DFT-PBEsol run on Zr₄CuP (P4/mcc, No. 124) finished: bulk elastic modulus = 132 GPa